Simulation summary

## Zr2ZnN (R-3m)
PET-OMat-S (machine-learned potential) results
cell volume per atom: 16.3 A^3/atom

## rhombohedral Co1 Ni5 Pt1 (R3m)
DFT-LDA results
remark: doubtful: it includes the strain energy of another functional's geometry
formation energy from the elements: 0.07 eV per atom

## trigonal Al1 Co2 Si2(101̄0) slab (P3̄m1), 10.1 Å thin film
DFT-LDA results
remark: doubtful: it includes the strain energy of another functional's geometry
E_surf: 2.69 J/m²

## cubic Fe1 Ni1 O6 Sr2 (Fm3̄m), neutral point defect Ni(Fe), 40-atom supercell
DFT (PBEsol) results
remark: doubtful
spin polarisation in the vicinity of the Fermi level: -25.64 %
total spin magnetic moment of the cell: 13.28 Bohr magnetons

## orthorhombic Bi1 Hf18 Si11 (Amm2)
r2SCAN meta-GGA results
density of states N(E) averaged over approximately E_F ± 0.4 eV: 0.585 states/eV per atom

## orthorhombic Al1 Ti3 Zn1 (Cmcm)
DFT-LDA results
density of states N(E) averaged over approximately E_F ± 0.2 eV: 0.994 states/eV per atom

## martensitic NbCo₂Sn, neutral point defect V(Sn) (14-fold site), 32-atom supercell
DFT-LDA results
density of states N(E) averaged over approximately E_F ± 0.4 eV: 0.930 states/eV per atom
spin polarisation in the vicinity of the Fermi level: -8.26 %
total spin magnetic moment of the cell: 5.367 Bohr magnetons
maximum local spin moment: 0.691 Bohr magnetons

## beta-TeI, 2D form, 1L
rev-vdW-DF2 results
electron affinity (EA): 4.93 eV